Simulation summary

| Compound | Symmetry | System | Functional | Remark | Distance from the Pt atom to its nearest neighbour, F (charge 0) [Å] | Displacement of the Pt atom from the lattice site (charge 0) [Å] | Distance from the Pt atom to its nearest neighbour, F (charge -1) [Å] | Displacement of the Pt atom from the lattice site (charge -1) [Å] | Distance from the Pt atom to its nearest neighbour, F (charge -2) [Å] | Displacement of the Pt atom from the lattice site (charge -2) [Å] |
|---|---|---|---|---|---|---|---|---|---|---|
| CaF2 | Fm-3m | Pt on Ca's site | r2SCAN | this charge state isn't settled | 1.98 | 1.19 | 2.10 | 1.14 | 2.02 | 1.23 |